Calculated properties

## MoW$_2$Si$_6$ (001) surface (No. 21), film thickness 19.8 Å
r²SCAN+rVV10 results
remark: doubtful: it includes the strain energy of another functional's geometry
surface energy γ: 2.38 J m⁻²

## B2 AlRh (110) surface (No. 221), film thickness 10.6 Å
PET-MAD-S 1.6 (machine-learned potential) results
surface energy γ: 2.06 J m⁻²

## Fe (001) surface (No. 225), film thickness 3.4 Å
DFT (r2SCAN) results
remark: doubtful
surface energy γ: 3.57 J m⁻²
experimental value: Fe (phase not stated): mean surface energy 2.1 J/m² (generally measured just below melting point)

## tetragonal LaC$_2$ (001) surface (No. 139), film thickness 6.5 Å
PET-OMat-S (machine-learned potential) results
surface energy γ: 0.89 J m⁻²

## AlNiCoRu (110) surface (No. 216), film thickness 8.1 Å
DFT-PBEsol results
surface energy γ: 2.30 J m⁻²

## PbGeSSe (100) surface (No. 31), film thickness 8.0 Å
PET-OMat-S (machine-learned potential) results
surface energy γ: 0.18 J m⁻²

## Li2CaSi (P4/mmm), (110) surface, 5.0 Å film
SevenNet-l3i5 (machine-learned potential) results
surface energy γ: 0.34 J m⁻²

## half-Heusler MnNiSb (110) surface (No. 216), film thickness 4.2 Å
SevenNet-l3i5 (machine-learned potential) results
surface energy γ: 1.37 J m⁻²

## CaF2-type CoSi$_2$ (111) surface, film thickness 12.3 Å
DFT-PBEsol results
surface energy γ: 1.72 J m⁻²

## ordered Ga$_{0.5}$Al$_{0.5}$P (11$\bar{2}$0) surface (No. 156), film thickness 9.7 Å
DFT (r2SCAN) results
remark: doubtful: it includes the strain energy of another functional's geometry
surface energy γ: 0.87 J m⁻²

## Mo$_3$KS$_3$ (0001) surface (No. 176), film thickness 10.9 Å
DFT-PBE results
remark: doubtful: it includes the strain energy of another functional's geometry
surface energy γ: 1.02 J m⁻²

## zinc-blende CdSe (110) surface (No. 216), film thickness 12.9 Å
PET-OMat-S (machine-learned potential) results
surface energy γ: 0.26 J m⁻²

## Sn$_2$CdAu (10$\bar{1}$0) surface (No. 164), film thickness 7.8 Å
PET-MAD-S 1.6 (machine-learned potential) results
surface energy γ: 0.60 J m⁻²

## ScYN$_2$ (110) surface (No. 123), film thickness 11.7 Å
DFT (r2SCAN) results
remark: doubtful: it includes the strain energy of another functional's geometry
surface energy γ: 1.04 J m⁻²

## CuO (P42/mmc), (101) surface, 10.1 Å film
DFT (r2SCAN) results
remark: doubtful: it includes the strain energy of another functional's geometry
surface energy γ: 0.81 J m⁻²

## CsCl-type SiCo (Pm-3m), (110) surface, 9.8 Å film
DFT (r2SCAN) results
remark: doubtful: it includes the strain energy of another functional's geometry
surface energy γ: 1.16 J m⁻²